First-principles data

ZrO2 (polar orthorhombic, No. 29) doped with In and Nb on 3.12% and 3.12% of the cation sites respectively, zero external stress, one Zr30InNbO64 SQS supercell, one domain, index 1 for the long axis and 3 for the polar axis, pointing along P relative to fluorite by DFT-LDA (remark: not checked against measurements) => piezoelectric coefficient e33 -1.78 C/m², piezoelectric coefficient e31 -1.38 C/m², piezoelectric coefficient e32 -1.73 C/m², piezoelectric coefficient e15 -0.20 C/m², piezoelectric coefficient e24 0.78 C/m²
Ta(NH2)(HI)I3(ads) on nitrogen-terminated ε-TaN(10-11) by RPBE//rev-vdW-DF2 (remark: the same calculation in rev-vdW-DF2 missed its lab check; some starts fell apart, so it may be short-lived) => formation energy relative to Ta(s), HI(g), NH3(g) and H2(g) -5.03 eV
the gas-phase dissociative electron attachment e⁻ + ScH(OMe)2 → Sc(OMe)2 + H⁻ by CCSD(T)//ωB97X-D3(BJ) (remark: not checked against measurements) => thermochemical reaction threshold ΔE(0 K) 2.38 eV
Ge [#194], As substituting for Ge at the I3-type (T2) stacking fault on the (0001) plane, defect charge +1, its bulk site taken as zero by r2SCAN (VASP) (remark: not checked against measurements) => E_seg (hexagonal stacking, 1.2 Å from the fault midplane) -0.003 eV, relative energy of the site with local cubic stacking at a distance of 2.1 Å from the middle of the fault 0.016 eV, relative energy of the site with local cubic stacking at a distance of 4.5 Å from the middle of the fault 0.016 eV, E_seg (hexagonal stacking, 5.3 Å from the fault midplane) 0.004 eV, E_seg (hexagonal stacking, 11.1 Å from the fault midplane) 0.002 eV
adsorbate-free anatase TiO2(101), etch step Br2(g) → Br (on 1 O) + Br (on 1 Ti) (Br2 breaking its Br-Br bond), simulation box with 1.16 nm² in-plane area by HSE06-D3(BJ)//r2SCAN+rVV10 => calculated Eg of the thin slab before reaction, surface states included 4.04 eV, slab HOMO energy vs. vacuum before the reaction step -8.58 eV, lowest unoccupied orbital energy of the initial slab on the absolute vacuum scale -4.54 eV, calculated transition-state bandgap of the thin slab with surface states 2.20 eV, calculated band gap of the thin slab with adsorbed products, including surface states 2.76 eV
single gas-phase pair of neutral Li and Sr atoms, most stable electronic state found within the spin-unrestricted approach by scalar-relativistic r2SCAN => ⟨S²⟩(R = 2.4 Å) 0.99, ⟨S²⟩(R = 2.6 Å) 1.00, ⟨S²⟩(R = 2.8 Å) 0.78, ⟨S²⟩(R = 3 Å) 0.78
the gas-phase ion-pair formation e⁻ + SiHMe(OEt)2 → SiH(OEt)2⁺ + CH3⁻ + e⁻ by ωB97M-V//ωB97X-D3(BJ) (remark: not checked against measurements) => thermochemical reaction threshold ΔE(0 K) 10.11 eV
Si, pair made of interstitial copper and a substitutional zinc dopant, charge 0, spin 1/2, about Cs symmetry, nucleus: Zn with 4 Si at 2.27 to 2.55 Å and 1 Cu at 2.32 Å, part of the defect, 2.55 Å from the atom with the most spin by HSE06 hybrid DFT => local spin population from Voronoi analysis 0.098 electrons, p-projected spin magnetization within the atom's PAW sphere 0.040 electrons, d-projected spin magnetization within the atom's PAW sphere 0.007 electrons
Si at the fcc Ir Σ9 (221)[1-10] symmetric tilt GB, one segregated atom for every 0.89 nm² of boundary by r2SCAN meta-GGA (remark: only its sign was checked against measurements) => effect of solute on work of separation, per solute atom, Rice-Wang (positive = cohesion-enhancing, negative = embrittling), without solute rearrangement to other surface sites -0.75 eV, change in work of separation per unit area (solute left in its as-cleaved position) -0.14 J/m²
α-Al2O3, pair made of interstitial hydrogen and an oxygen vacancy defect, charge 0, spin 1/2, about C1 symmetry, nucleus: Al with 1 H at 1.81 Å and 5 O at 1.85 to 2.04 Å, 3.6 Å from the atom with the most spin by DD-PBE0 on HSE06 geometries (remark: this charge is never the stable one; the isotropic part lacks core polarization) => a_iso(²⁷Al) 44.6 MHz, ²⁷Al anisotropic hyperfine constant b (A∥ = a + 2b) 3.33 MHz
dissociative electron capture by gaseous SiClI3 to give SiI3⁻ and atomic chlorine by CCSD(T)//ωB97X-D3(BJ) (remark: not checked against measurements) => thermochemical reaction threshold ΔE(0 K) 1.01 eV
Si0.5Ge0.5(100)-(2×1), with one H on each dimer atom, after replacing 4.9 H per nm² by F, removal of one surface atom as GeF4(g), 1.23 nm² cell by HSE06//r2SCAN+rVV10 (remark: not checked against measurements; a rebuilt layer, which a real surface needn't reach; an upper bound; one random arrangement of the alloy) => E_rem, lowest value among the sites found, any ligands sourced from the surface 5.89 eV